Relaxed structures from a DFT study of the etch step (*O)2SiF2 + Cl2(g) → (*O)SiClF2 + *OCl (Cl2 breaking the Si-O back bond; once the site has reacted with 1 HF) on amorphous SiO2 with 4.1 OH per nm²

They can include metastable forms, forms that only their symmetry keeps from distorting, and reference structures, such as a clean host or a free molecule. Many lattices were held, and may come from another functional. Learned potentials proposed many of the starting structures, and made any amorphous part.

A slab (2 Cl, 2 F, 12 H, 59 O and 29 Si atoms), relaxed in r2SCAN+rVV10 with the first 34 atoms held:
104
Lattice="12.0481 0 0 -0.1842 12.0409 0 0 0 25" pbc="T T F"
H 6.495 8.504 6
H 1.397 2.37 6.221
H 5.891 4.253 6.189
H 11.44 11.547 6.235
O 0.269 11.591 6.618
O 0.771 2.226 6.933
O 8.161 3.645 7.092
H 10.633 4.226 7.212
Si 6.606 3.958 7.436
Si 6.571 8.685 7.449
Si 0.771 0.764 7.654
O 7.192 10.182 7.744
H 2.94 4.14 7.884
Si 9.444 3.98 8.027
O 5.941 2.668 8.148
O 7.549 7.546 8.092
O 5.076 8.57 8.086
O 2.237 0.405 8.21
O 6.488 5.182 8.481
O 9.145 0.083 8.704
O 11.695 0.874 8.784
O 9.067 5.368 8.81
O 3.884 10.753 8.875
O 9.703 2.679 8.951
Si 7.654 6.183 8.968
Si 7.948 10.878 9.001
Si 3.326 0.06 9.347
Si 10.2 1.178 9.301
Si 4.285 9.267 9.312
O 8.806 9.659 9.647
O 2.968 8.441 9.835
O 6.863 11.426 10.101
O 5.329 9.28 10.562
O 2.308 11.819 10.685
Si 2.938 4.264 9.352
O 2.947 5.863 9.497
Si 5.34 2.521 9.641
O 4.477 1.15 9.657
O 4.313 3.708 9.998
O 1.712 3.559 10.183
O 7.368 6.472 10.529
O 6.597 2.651 10.635
Si 2.858 7.021 10.591
O 10.264 1.04 10.902
Si 9.27 9.544 11.201
O 1.448 6.803 11.362
O 10.809 9.936 11.429
O 4.167 7.03 11.563
Si 1.292 3.239 11.732
Si 7.151 11.575 11.707
O 11.728 3.053 11.809
O 9.011 8.069 11.777
O 9.036 3.17 11.86
Si 4.996 8.394 11.913
Si 10.353 2.221 12.014
Si 7.502 2.588 11.976
Si 7.708 7.119 11.959
O 8.375 10.576 12.079
Si 2.077 0.27 12.161
O 7.757 1 12.166
O 2.055 1.894 12.257
O 0.381 11.79 12.355
O 6.442 7.989 12.502
O 1.714 4.523 12.655
Si 11.645 10.434 12.715
Si 1.229 6.069 12.798
O 5.975 11.183 12.757
O 4.038 9.231 12.904
O 8.071 6.036 13.081
O 0.573 9.219 13.116
O 6.687 3.264 13.171
O 2.821 11.593 13.281
O 11.747 6.096 13.362
O 10.325 1.493 13.453
O 2.039 7.05 13.831
H 7.187 3.663 13.909
Si 3.453 10.274 13.995
O 10.681 10.902 13.956
H 7.954 9.783 14.219
Si 1.288 8.417 14.344
Si 6.145 11.04 14.381
Si 10.664 0.366 14.535
Si 8.297 6.104 14.688
O 7.157 9.814 14.766
Si 11.347 6.503 14.901
O 2.375 9.468 14.918
O 9.764 6.743 14.984
O 4.671 10.739 14.954
O 6.906 0.357 15.056
O 8.208 4.531 15.094
O 0.067 0.762 15.26
O 0.098 7.88 15.315
H 7.094 7.901 15.354
O 7.174 6.943 15.474
O 9.505 0.322 15.647
Cl 0.134 2.427 15.633
O 11.823 5.29 15.883
H 8.181 4.225 16.004
Si 8.029 0.652 16.165
F 7.939 2.176 16.566
H 0.139 5.54 16.736
H 0.304 11.635 16.75
F 7.571 11.869 17.469
Cl 0.27 10.695 17.634

A slab (2 Cl, 2 F, 12 H, 59 O and 29 Si atoms), relaxed in r2SCAN+rVV10 with the first 34 atoms held:
104
Lattice="12.0481 0 0 -0.1842 12.0409 0 0 0 25" pbc="T T F"
H 6.495 8.504 6
H 1.397 2.37 6.221
H 5.891 4.253 6.189
H 11.44 11.547 6.235
O 0.269 11.591 6.618
O 0.771 2.226 6.933
O 8.161 3.645 7.092
H 10.633 4.226 7.212
Si 6.606 3.958 7.436
Si 6.571 8.685 7.449
Si 0.771 0.764 7.654
O 7.192 10.182 7.744
H 2.94 4.14 7.884
Si 9.444 3.98 8.027
O 5.941 2.668 8.148
O 7.549 7.546 8.092
O 5.076 8.57 8.086
O 2.237 0.405 8.21
O 6.488 5.182 8.481
O 9.145 0.083 8.704
O 11.695 0.874 8.784
O 9.067 5.368 8.81
O 3.884 10.753 8.875
O 9.703 2.679 8.951
Si 7.654 6.183 8.968
Si 7.948 10.878 9.001
Si 3.326 0.06 9.347
Si 10.2 1.178 9.301
Si 4.285 9.267 9.312
O 8.806 9.659 9.647
O 2.968 8.441 9.835
O 6.863 11.426 10.101
O 5.329 9.28 10.562
O 2.308 11.819 10.685
Si 2.928 4.268 9.352
O 2.93 5.866 9.499
Si 5.338 2.525 9.643
O 4.476 1.152 9.657
O 4.3 3.706 9.996
O 1.695 3.576 10.19
O 7.366 6.48 10.521
Si 2.846 7.025 10.593
O 6.584 2.674 10.651
O 10.253 1.035 10.909
Si 9.306 9.548 11.185
O 1.437 6.813 11.37
O 10.869 9.873 11.375
O 4.149 7.033 11.569
Si 1.273 3.251 11.736
Si 7.186 11.54 11.713
O 11.712 3.042 11.824
O 9.001 8.088 11.769
O 9.019 3.12 11.909
Si 7.708 7.132 11.949
Si 4.989 8.394 11.91
Si 10.348 2.194 12.045
Si 7.469 2.577 12.005
O 8.498 10.659 12.029
Si 2.077 0.284 12.155
O 7.65 0.985 12.213
O 2.049 1.909 12.255
O 0.38 11.795 12.31
O 6.421 7.961 12.492
O 1.671 4.537 12.672
Si 11.664 10.421 12.663
Si 1.213 6.096 12.81
O 6.086 10.983 12.775
O 4.035 9.236 12.908
O 8.088 6.038 13.046
O 0.624 9.243 13.099
O 6.681 3.276 13.209
O 2.833 11.617 13.271
O 11.743 6.161 13.396
O 10.373 1.474 13.507
O 2.048 7.061 13.844
H 7.229 3.618 13.941
O 10.671 10.911 13.873
Si 3.476 10.308 13.989
Si 1.322 8.45 14.338
Si 6.238 10.77 14.386
Si 10.929 0.354 14.51
Si 8.347 6.062 14.647
O 6.983 9.396 14.815
Si 11.312 6.605 14.922
O 2.408 9.496 14.925
O 4.713 10.781 14.925
O 8.472 4.483 14.971
O 9.733 6.873 14.956
O 7.12 11.965 15.045
O 0.366 0.533 15.103
H 7.859 9.54 15.221
H 6.867 7.621 15.262
O 0.126 7.948 15.324
O 7.135 6.711 15.477
H 0.515 1.298 15.67
H 8.878 4.116 15.762
O 9.86 0.451 15.923
F 7.823 2.169 16.033
O 11.634 5.421 15.996
Si 8.17 0.648 16.153
Cl 10.628 2.578 16.391
H 0.428 5.446 16.458
Cl 9.466 10.277 16.457
F 7.864 0.263 17.634

A slab (2 Cl, 2 F, 12 H, 59 O and 29 Si atoms), relaxed in r2SCAN+rVV10 with the first 34 atoms held:
104
Lattice="12.0481 0 0 -0.1842 12.0409 0 0 0 25" pbc="T T F"
H 6.495 8.504 6
H 1.397 2.37 6.221
H 5.891 4.253 6.189
H 11.44 11.547 6.235
O 0.269 11.591 6.618
O 0.771 2.226 6.933
O 8.161 3.645 7.092
H 10.633 4.226 7.212
Si 6.606 3.958 7.436
Si 6.571 8.685 7.449
Si 0.771 0.764 7.654
O 7.192 10.182 7.744
H 2.94 4.14 7.884
Si 9.444 3.98 8.027
O 5.941 2.668 8.148
O 7.549 7.546 8.092
O 5.076 8.57 8.086
O 2.237 0.405 8.21
O 6.488 5.182 8.481
O 9.145 0.083 8.704
O 11.695 0.874 8.784
O 9.067 5.368 8.81
O 3.884 10.753 8.875
O 9.703 2.679 8.951
Si 7.654 6.183 8.968
Si 7.948 10.878 9.001
Si 3.326 0.06 9.347
Si 10.2 1.178 9.301
Si 4.285 9.267 9.312
O 8.806 9.659 9.647
O 2.968 8.441 9.835
O 6.863 11.426 10.101
O 5.329 9.28 10.562
O 2.308 11.819 10.685
Si 2.951 4.26 9.351
O 2.953 5.86 9.49
Si 5.35 2.516 9.645
O 4.477 1.151 9.658
O 4.324 3.707 10.001
O 1.725 3.554 10.184
O 7.357 6.476 10.528
O 6.611 2.64 10.639
Si 2.865 7.016 10.584
O 10.258 1.032 10.906
Si 9.274 9.54 11.196
O 1.456 6.791 11.356
O 10.83 9.893 11.379
O 4.177 7.019 11.553
Si 1.287 3.23 11.725
Si 7.162 11.564 11.712
O 11.726 3.043 11.794
O 9.007 8.065 11.769
O 9.047 3.147 11.907
Si 4.99 8.394 11.907
Si 10.365 2.194 12.036
Si 7.506 2.579 11.992
Si 7.695 7.135 11.956
O 8.407 10.596 12.058
Si 2.071 0.261 12.159
O 7.744 0.993 12.194
O 2.042 1.885 12.266
O 0.381 11.761 12.325
O 6.434 8.01 12.508
O 1.689 4.51 12.663
Si 11.662 10.387 12.665
Si 1.215 6.062 12.787
O 5.982 11.166 12.763
O 3.993 9.218 12.869
O 8.037 6.053 13.088
O 0.609 9.181 13.055
O 6.683 3.279 13.17
O 11.732 6.125 13.344
O 2.82 11.592 13.282
O 10.412 1.478 13.488
O 2.035 7.017 13.838
H 7.159 3.737 13.886
O 10.696 10.84 13.902
Si 3.433 10.253 13.976
Si 1.288 8.4 14.313
Si 6.097 11.15 14.396
Si 10.824 0.307 14.511
Si 8.245 6.208 14.691
Si 11.32 6.525 14.887
O 2.358 9.453 14.908
O 7.21 10.089 14.921
H 8.133 10.374 14.928
O 4.656 10.673 14.938
O 6.561 0.595 14.999
O 9.742 6.77 14.969
O 0.199 0.585 15.229
O 8.049 4.667 15.183
O 0.091 7.896 15.293
H 7.169 8.117 15.274
O 7.176 7.159 15.425
O 9.542 0.327 15.578
H 0.375 1.458 15.586
F 5.16 2.688 15.698
O 11.722 5.326 15.909
H 7.956 4.44 16.112
Si 6.035 1.493 16.212
H 0.458 5.455 16.448
Cl 9.595 11.354 16.915
F 5.143 0.645 17.191
Cl 7.559 2.248 17.304

A slab (2 Cl, 2 F, 12 H, 59 O and 29 Si atoms), relaxed in r2SCAN+rVV10 with the first 34 atoms held:
104
Lattice="12.0481 0 0 -0.1842 12.0409 0 0 0 25" pbc="T T F"
H 6.495 8.504 6
H 1.397 2.37 6.221
H 5.891 4.253 6.189
H 11.44 11.547 6.235
O 0.269 11.591 6.618
O 0.771 2.226 6.933
O 8.161 3.645 7.092
H 10.633 4.226 7.212
Si 6.606 3.958 7.436
Si 6.571 8.685 7.449
Si 0.771 0.764 7.654
O 7.192 10.182 7.744
H 2.94 4.14 7.884
Si 9.444 3.98 8.027
O 5.941 2.668 8.148
O 7.549 7.546 8.092
O 5.076 8.57 8.086
O 2.237 0.405 8.21
O 6.488 5.182 8.481
O 9.145 0.083 8.704
O 11.695 0.874 8.784
O 9.067 5.368 8.81
O 3.884 10.753 8.875
O 9.703 2.679 8.951
Si 7.654 6.183 8.968
Si 7.948 10.878 9.001
Si 3.326 0.06 9.347
Si 10.2 1.178 9.301
Si 4.285 9.267 9.312
O 8.806 9.659 9.647
O 2.968 8.441 9.835
O 6.863 11.426 10.101
O 5.329 9.28 10.562
O 2.308 11.819 10.685
Si 2.954 4.263 9.353
O 2.964 5.863 9.495
Si 5.352 2.515 9.647
O 4.479 1.149 9.661
O 4.325 3.705 10.004
O 1.725 3.57 10.19
O 7.36 6.475 10.528
O 6.61 2.636 10.646
Si 2.866 7.02 10.586
O 10.262 1.032 10.906
Si 9.276 9.533 11.193
O 1.451 6.8 11.351
O 10.825 9.908 11.374
O 4.168 7.03 11.567
Si 1.287 3.239 11.73
Si 7.156 11.559 11.709
O 11.727 3.051 11.791
O 9.013 8.059 11.777
O 9.049 3.139 11.911
Si 4.994 8.398 11.913
Si 10.373 2.191 12.043
Si 7.511 2.569 11.996
Si 7.701 7.123 11.958
O 8.383 10.564 12.071
Si 2.069 0.271 12.158
O 7.756 0.98 12.19
O 2.05 1.896 12.258
O 0.378 11.779 12.34
O 6.439 8 12.504
O 1.684 4.524 12.671
Si 11.637 10.417 12.67
Si 1.213 6.077 12.783
O 5.978 11.158 12.758
O 4.02 9.227 12.897
O 8.042 6.037 13.083
O 0.588 9.213 13.07
O 6.69 3.25 13.186
O 11.736 6.145 13.349
O 2.82 11.602 13.281
O 10.429 1.481 13.49
O 2.032 7.039 13.833
H 7.191 3.656 13.917
O 10.627 10.849 13.872
Si 3.446 10.279 13.985
Si 1.288 8.423 14.306
H 7.988 9.814 14.29
Si 6.141 11.032 14.383
Si 10.719 0.301 14.548
Si 8.271 6.137 14.688
O 7.158 9.815 14.788
Si 11.294 6.541 14.884
O 2.357 9.478 14.906
O 9.722 6.832 14.954
O 4.665 10.722 14.952
O 6.878 0.355 15.062
O 8.222 4.57 15.115
O 0.05 0.689 15.3
O 0.09 7.908 15.289
H 7.058 7.923 15.338
O 7.139 6.966 15.471
O 9.483 0.214 15.589
O 11.599 5.349 15.934
H 8.248 4.278 16.03
H 0.307 0.148 16.053
Si 8.045 0.633 16.13
H 0.45 5.035 16.051
F 8.019 2.169 16.492
Cl 11.394 9.769 17.12
F 7.577 11.902 17.468
Cl 10.993 11.21 18.452

A slab (2 Cl, 2 F, 12 H, 59 O and 29 Si atoms), relaxed in r2SCAN+rVV10 with the first 34 atoms held:
104
Lattice="12.0481 0 0 -0.1842 12.0409 0 0 0 25" pbc="T T F"
H 6.495 8.504 6
H 1.397 2.37 6.221
H 5.891 4.253 6.189
H 11.44 11.547 6.235
O 0.269 11.591 6.618
O 0.771 2.226 6.933
O 8.161 3.645 7.092
H 10.633 4.226 7.212
Si 6.606 3.958 7.436
Si 6.571 8.685 7.449
Si 0.771 0.764 7.654
O 7.192 10.182 7.744
H 2.94 4.14 7.884
Si 9.444 3.98 8.027
O 5.941 2.668 8.148
O 7.549 7.546 8.092
O 5.076 8.57 8.086
O 2.237 0.405 8.21
O 6.488 5.182 8.481
O 9.145 0.083 8.704
O 11.695 0.874 8.784
O 9.067 5.368 8.81
O 3.884 10.753 8.875
O 9.703 2.679 8.951
Si 7.654 6.183 8.968
Si 7.948 10.878 9.001
Si 3.326 0.06 9.347
Si 10.2 1.178 9.301
Si 4.285 9.267 9.312
O 8.806 9.659 9.647
O 2.968 8.441 9.835
O 6.863 11.426 10.101
O 5.329 9.28 10.562
O 2.308 11.819 10.685
Si 2.954 4.266 9.351
O 2.964 5.866 9.492
Si 5.351 2.516 9.647
O 4.478 1.15 9.659
O 4.327 3.707 10.001
O 1.726 3.572 10.186
O 7.363 6.477 10.527
O 6.608 2.634 10.648
Si 2.863 7.019 10.588
O 10.265 1.032 10.907
Si 9.28 9.534 11.19
O 10.834 9.908 11.348
O 1.452 6.794 11.356
O 4.17 7.028 11.564
Si 1.291 3.247 11.728
Si 7.16 11.557 11.709
O 11.729 3.056 11.787
O 9.015 8.063 11.774
O 9.052 3.136 11.909
Si 4.993 8.396 11.912
Si 10.379 2.196 12.038
Si 7.511 2.568 11.995
Si 7.704 7.126 11.958
O 8.396 10.573 12.064
Si 2.073 0.278 12.156
O 7.758 0.979 12.191
O 2.052 1.9 12.252
O 0.38 11.787 12.343
O 6.439 7.999 12.503
Si 11.646 10.415 12.643
O 1.688 4.525 12.669
Si 1.215 6.076 12.796
O 5.983 11.15 12.756
O 4.013 9.23 12.888
O 8.051 6.037 13.078
O 0.598 9.219 13.052
O 6.699 3.255 13.188
O 2.826 11.611 13.276
O 11.734 6.144 13.356
O 10.453 1.487 13.493
O 2.032 7.055 13.83
O 10.616 10.838 13.836
H 7.21 3.661 13.913
Si 3.446 10.283 13.978
Si 1.296 8.437 14.297
H 8.022 9.842 14.4
Si 6.136 11.028 14.383
Si 10.66 0.27 14.518
Si 8.291 6.13 14.682
O 7.145 9.814 14.805
Si 11.312 6.538 14.901
O 9.736 6.834 14.947
O 2.352 9.497 14.901
O 4.662 10.714 14.947
O 6.843 0.366 15.055
O 8.284 4.557 15.099
O 0.011 0.585 15.336
O 0.083 7.938 15.274
H 7.049 7.887 15.361
O 9.423 0.18 15.54
O 7.146 6.929 15.475
H 8.222 4.262 16.011
H 11.627 4.519 15.951
O 11.823 5.466 15.977
H 0.045 11.969 16.018
Si 8.011 0.647 16.12
F 8.004 2.185 16.457
Cl 11.47 2.406 16.886
Cl 11.365 9.708 16.921
F 7.564 11.928 17.466

A slab (2 Cl, 2 F, 12 H, 59 O and 29 Si atoms), relaxed in r2SCAN+rVV10 with the first 34 atoms held:
104
Lattice="12.0481 0 0 -0.1842 12.0409 0 0 0 25" pbc="T T F"
H 6.495 8.504 6
H 1.397 2.37 6.221
H 5.891 4.253 6.189
H 11.44 11.547 6.235
O 0.269 11.591 6.618
O 0.771 2.226 6.933
O 8.161 3.645 7.092
H 10.633 4.226 7.212
Si 6.606 3.958 7.436
Si 6.571 8.685 7.449
Si 0.771 0.764 7.654
O 7.192 10.182 7.744
H 2.94 4.14 7.884
Si 9.444 3.98 8.027
O 5.941 2.668 8.148
O 7.549 7.546 8.092
O 5.076 8.57 8.086
O 2.237 0.405 8.21
O 6.488 5.182 8.481
O 9.145 0.083 8.704
O 11.695 0.874 8.784
O 9.067 5.368 8.81
O 3.884 10.753 8.875
O 9.703 2.679 8.951
Si 7.654 6.183 8.968
Si 7.948 10.878 9.001
Si 3.326 0.06 9.347
Si 10.2 1.178 9.301
Si 4.285 9.267 9.312
O 8.806 9.659 9.647
O 2.968 8.441 9.835
O 6.863 11.426 10.101
O 5.329 9.28 10.562
O 2.308 11.819 10.685
Si 2.917 4.27 9.355
O 2.944 5.868 9.498
Si 5.333 2.527 9.644
O 4.482 1.147 9.659
O 4.287 3.699 9.996
O 1.68 3.588 10.199
O 7.378 6.486 10.526
Si 2.856 7.023 10.597
O 6.572 2.686 10.664
O 10.255 1.034 10.909
Si 9.3 9.548 11.187
O 1.452 6.805 11.37
O 10.856 9.918 11.355
O 4.169 7.032 11.565
Si 7.179 11.562 11.697
Si 1.282 3.259 11.754
O 9.017 8.09 11.788
O 11.724 3.006 11.875
O 9.028 3.145 11.886
Si 5 8.394 11.912
Si 10.335 2.194 12.045
Si 7.482 2.591 12.002
Si 7.721 7.123 11.962
O 8.446 10.618 12.059
Si 2.095 0.302 12.156
O 7.703 0.997 12.174
O 2.085 1.923 12.249
O 0.382 11.842 12.34
O 6.447 7.991 12.5
Si 11.703 10.427 12.626
O 1.673 4.543 12.681
O 6.022 11.076 12.727
Si 1.21 6.101 12.821
O 4.045 9.237 12.905
O 0.704 9.273 12.996
O 8.093 6.036 13.064
O 6.723 3.253 13.241
O 2.853 11.626 13.265
O 11.733 6.186 13.371
O 10.26 1.437 13.5
O 2.04 7.084 13.84
O 10.708 10.862 13.863
H 7.285 3.618 13.956
Si 3.467 10.301 13.982
H 7.914 9.531 14.217
Si 1.31 8.477 14.296
Si 6.185 10.911 14.335
Si 10.89 0.327 14.453
Si 8.376 6.035 14.673
O 7.141 9.669 14.781
Si 11.353 6.63 14.927
O 2.385 9.52 14.91
O 4.706 10.744 14.936
O 7.044 0.222 14.952
O 8.457 4.464 15.029
O 9.755 6.845 14.973
O 0.178 0.658 15.245
O 0.047 8.075 15.218
H 6.983 7.662 15.358
O 7.159 6.72 15.478
H 9.137 4.048 15.598
O 9.603 0.092 15.737
H 0.074 1.498 15.766
O 11.953 5.631 16.012
Si 7.995 0.661 16.129
H 11.612 4.719 16.161
F 7.955 2.196 16.281
Cl 10.803 2.922 16.487
Cl 9.959 10.825 16.757
F 7.511 12.027 17.498

A slab (2 Cl, 2 F, 12 H, 59 O and 29 Si atoms), relaxed in r2SCAN+rVV10 with the first 34 atoms held:
104
Lattice="12.0481 0 0 -0.1842 12.0409 0 0 0 25" pbc="T T F"
H 6.495 8.504 6
H 1.397 2.37 6.221
H 5.891 4.253 6.189
H 11.44 11.547 6.235
O 0.269 11.591 6.618
O 0.771 2.226 6.933
O 8.161 3.645 7.092
H 10.633 4.226 7.212
Si 6.606 3.958 7.436
Si 6.571 8.685 7.449
Si 0.771 0.764 7.654
O 7.192 10.182 7.744
H 2.94 4.14 7.884
Si 9.444 3.98 8.027
O 5.941 2.668 8.148
O 7.549 7.546 8.092
O 5.076 8.57 8.086
O 2.237 0.405 8.21
O 6.488 5.182 8.481
O 9.145 0.083 8.704
O 11.695 0.874 8.784
O 9.067 5.368 8.81
O 3.884 10.753 8.875
O 9.703 2.679 8.951
Si 7.654 6.183 8.968
Si 7.948 10.878 9.001
Si 3.326 0.06 9.347
Si 10.2 1.178 9.301
Si 4.285 9.267 9.312
O 8.806 9.659 9.647
O 2.968 8.441 9.835
O 6.863 11.426 10.101
O 5.329 9.28 10.562
O 2.308 11.819 10.685
Si 2.952 4.263 9.349
O 2.954 5.862 9.488
Si 5.349 2.518 9.647
O 4.479 1.151 9.662
O 4.326 3.711 10.001
O 1.73 3.552 10.18
O 7.341 6.47 10.526
Si 2.86 7.017 10.584
O 6.598 2.647 10.66
O 10.261 1.032 10.907
Si 9.267 9.529 11.198
O 1.45 6.792 11.351
O 10.821 9.878 11.398
O 4.172 7.02 11.554
Si 1.29 3.235 11.721
Si 7.159 11.559 11.71
O 11.726 3.059 11.775
O 8.991 8.052 11.763
O 9.053 3.147 11.895
Si 4.98 8.397 11.907
Si 10.376 2.202 12.028
Si 7.517 2.573 11.994
Si 7.675 7.132 11.95
O 8.394 10.581 12.061
Si 2.061 0.255 12.16
O 7.75 0.987 12.191
O 2.027 1.881 12.263
O 0.375 11.744 12.327
O 6.424 8.016 12.508
O 1.688 4.514 12.658
Si 11.642 10.383 12.688
Si 1.218 6.069 12.79
O 5.976 11.169 12.757
O 3.988 9.223 12.87
O 7.99 6.043 13.086
O 0.574 9.179 13.109
O 6.743 3.267 13.216
O 11.737 6.141 13.345
O 2.812 11.591 13.285
O 10.439 1.51 13.491
H 7.279 3.771 13.849
O 2.051 7.027 13.823
O 10.653 10.864 13.898
Si 3.425 10.252 13.982
Si 1.293 8.385 14.341
Si 6.1 11.122 14.389
Si 10.83 0.33 14.515
Si 8.258 6.279 14.672
O 9.705 7 14.82
H 8.128 10.223 14.751
Si 11.258 6.573 14.861
O 2.361 9.45 14.919
O 7.192 10.027 14.887
O 4.653 10.675 14.939
O 6.598 0.55 15.011
O 0.228 0.547 15.205
O 8.305 4.751 15.255
O 0.122 7.85 15.33
H 7.059 8.078 15.301
O 7.129 7.12 15.443
O 9.567 0.421 15.594
H 0.443 1.386 15.62
F 4.991 2.517 15.632
O 11.494 5.356 15.907
H 10.766 4.732 15.99
H 7.856 4.545 16.082
Si 5.993 1.448 16.188
Cl 9.546 11.412 16.911
F 5.212 0.564 17.226
Cl 7.45 2.403 17.214

A slab (2 Cl, 2 F, 12 H, 59 O and 29 Si atoms), relaxed in r2SCAN+rVV10 with the first 34 atoms held:
104
Lattice="12.0481 0 0 -0.1842 12.0409 0 0 0 25" pbc="T T F"
H 6.495 8.504 6
H 1.397 2.37 6.221
H 5.891 4.253 6.189
H 11.44 11.547 6.235
O 0.269 11.591 6.618
O 0.771 2.226 6.933
O 8.161 3.645 7.092
H 10.633 4.226 7.212
Si 6.606 3.958 7.436
Si 6.571 8.685 7.449
Si 0.771 0.764 7.654
O 7.192 10.182 7.744
H 2.94 4.14 7.884
Si 9.444 3.98 8.027
O 5.941 2.668 8.148
O 7.549 7.546 8.092
O 5.076 8.57 8.086
O 2.237 0.405 8.21
O 6.488 5.182 8.481
O 9.145 0.083 8.704
O 11.695 0.874 8.784
O 9.067 5.368 8.81
O 3.884 10.753 8.875
O 9.703 2.679 8.951
Si 7.654 6.183 8.968
Si 7.948 10.878 9.001
Si 3.326 0.06 9.347
Si 10.2 1.178 9.301
Si 4.285 9.267 9.312
O 8.806 9.659 9.647
O 2.968 8.441 9.835
O 6.863 11.426 10.101
O 5.329 9.28 10.562
O 2.308 11.819 10.685
Si 2.948 4.267 9.35
O 2.96 5.865 9.495
Si 5.345 2.518 9.644
O 4.478 1.15 9.66
O 4.319 3.707 10.001
O 1.72 3.564 10.178
O 7.358 6.475 10.525
Si 2.862 7.021 10.59
O 6.595 2.648 10.654
O 10.262 1.036 10.906
Si 9.277 9.537 11.196
O 1.447 6.803 11.351
O 10.822 9.922 11.393
O 4.167 7.032 11.567
Si 1.282 3.246 11.721
Si 7.153 11.555 11.709
O 11.721 3.061 11.785
O 9.013 8.061 11.77
O 9.043 3.144 11.902
Si 4.993 8.4 11.915
Si 10.371 2.197 12.04
Si 7.512 2.566 11.987
Si 7.702 7.125 11.954
O 8.381 10.567 12.07
Si 2.07 0.266 12.156
O 7.752 0.981 12.181
O 2.031 1.892 12.251
O 0.381 11.782 12.371
O 6.439 7.999 12.501
O 1.692 4.527 12.655
Si 11.627 10.421 12.701
Si 1.214 6.08 12.787
O 5.976 11.16 12.757
O 4.023 9.237 12.895
O 8.047 6.032 13.069
O 0.572 9.215 13.099
O 6.71 3.25 13.201
O 2.818 11.607 13.287
O 11.738 6.135 13.353
O 10.426 1.492 13.489
O 2.037 7.045 13.827
H 7.231 3.668 13.922
O 10.621 10.877 13.896
Si 3.446 10.278 13.993
Si 1.282 8.417 14.33
Cl 4.411 2.853 14.421
H 8.013 9.837 14.358
Si 6.145 11.035 14.384
Si 10.725 0.328 14.574
Si 8.278 6.122 14.675
O 7.15 9.811 14.794
Si 11.311 6.526 14.898
O 2.365 9.47 14.911
O 6.903 0.361 15.037
H 0.764 1.074 15.021
O 9.732 6.793 14.953
O 4.668 10.733 14.951
O 8.204 4.547 15.079
O 0.099 7.884 15.31
H 7.065 7.907 15.341
O 0.004 0.654 15.434
Cl 2.725 2.629 15.495
O 7.142 6.947 15.456
O 9.498 0.255 15.621
O 11.626 5.314 15.925
H 8.236 4.23 15.985
Si 8.043 0.656 16.132
H 0.483 5.157 16.206
F 7.987 2.194 16.479
F 7.553 11.925 17.463

A slab (2 Cl, 2 F, 12 H, 59 O and 29 Si atoms), relaxed in r2SCAN+rVV10 with the first 34 atoms held:
104
Lattice="12.0481 0 0 -0.1842 12.0409 0 0 0 25" pbc="T T F"
H 6.495 8.504 6
H 1.397 2.37 6.221
H 5.891 4.253 6.189
H 11.44 11.547 6.235
O 0.269 11.591 6.618
O 0.771 2.226 6.933
O 8.161 3.645 7.092
H 10.633 4.226 7.212
Si 6.606 3.958 7.436
Si 6.571 8.685 7.449
Si 0.771 0.764 7.654
O 7.192 10.182 7.744
H 2.94 4.14 7.884
Si 9.444 3.98 8.027
O 5.941 2.668 8.148
O 7.549 7.546 8.092
O 5.076 8.57 8.086
O 2.237 0.405 8.21
O 6.488 5.182 8.481
O 9.145 0.083 8.704
O 11.695 0.874 8.784
O 9.067 5.368 8.81
O 3.884 10.753 8.875
O 9.703 2.679 8.951
Si 7.654 6.183 8.968
Si 7.948 10.878 9.001
Si 3.326 0.06 9.347
Si 10.2 1.178 9.301
Si 4.285 9.267 9.312
O 8.806 9.659 9.647
O 2.968 8.441 9.835
O 6.863 11.426 10.101
O 5.329 9.28 10.562
O 2.308 11.819 10.685
Si 2.949 4.266 9.35
O 2.956 5.863 9.496
Si 5.346 2.519 9.642
O 4.481 1.15 9.661
O 4.323 3.709 10.005
O 1.724 3.555 10.173
O 7.344 6.457 10.53
O 6.617 2.663 10.626
Si 2.854 7.022 10.589
O 10.252 1.022 10.905
Si 9.271 9.527 11.2
O 1.442 6.81 11.349
O 10.82 9.883 11.412
O 4.164 7.028 11.564
Si 1.281 3.245 11.716
Si 7.154 11.557 11.708
O 11.72 3.048 11.765
O 8.982 8.051 11.773
O 9.048 3.145 11.853
Si 4.977 8.404 11.913
Si 10.369 2.198 12.023
Si 7.52 2.57 11.969
Si 7.672 7.118 11.957
O 8.394 10.583 12.065
Si 2.061 0.271 12.159
O 7.719 0.99 12.202
O 2.038 1.899 12.257
O 0.37 11.778 12.333
O 6.419 8 12.508
O 1.66 4.537 12.641
Si 11.638 10.416 12.7
O 5.979 11.134 12.745
Si 1.208 6.095 12.794
O 4.008 9.239 12.889
O 7.957 6.008 13.096
O 0.595 9.228 13.114
O 6.769 3.215 13.241
H 6.649 4.173 13.259
O 2.815 11.609 13.283
O 11.735 6.182 13.354
O 10.396 1.512 13.483
O 2.056 7.055 13.816
O 10.631 10.885 13.896
Si 3.443 10.286 13.991
Si 1.31 8.42 14.34
Si 6.146 11.031 14.372
Si 10.716 0.336 14.549
H 8.052 9.866 14.461
Si 8.333 6.264 14.675
O 9.704 7.13 14.744
O 7.151 9.817 14.809
Si 11.246 6.645 14.862
O 2.387 9.474 14.927
O 4.674 10.729 14.943
O 6.888 0.373 14.994
Cl 3.831 3.836 14.964
Cl 5.143 5.339 15.176
H 6.985 7.987 15.245
O 0.076 0.595 15.301
O 0.135 7.904 15.329
H 8.06 4.1 15.383
O 8.665 4.85 15.381
O 7.141 7.045 15.438
O 9.482 0.304 15.6
H 0.216 1.412 15.785
O 11.407 5.438 15.922
Si 8.026 0.784 16.045
H 10.596 4.922 16.04
F 7.99 2.355 16.191
F 7.712 0.194 17.463
